Calculated properties

Formula & Space group & System & Theory & Remark & Result \\
\hline
Ge & #164 & substitutional phosphorus, under -2% of biaxial strain in the (0001) plane, 1 in 36 & PBE & - & computed gap between filled and empty levels 0.000 eV \\
TaWS4 & Cm & sheet, 1 layer & PBE & doubtful: it includes the strain energy of another functional's geometry & energy of formation -1.0 eV per atom \\
IrPtNi$_{2}$Si$_{4}$ & #6 & substitutional silver on the nickel site (site 2 of 2), 1 in 8 & r2SCAN & - & density of states within about 0.4 eV of the Fermi level 0.265 states/eV per atom \\
AlBN$_{2}$ & #26 & (0 1 0) face, 15.1 Å film & HSE06 & - & electron affinity 2.7 eV \\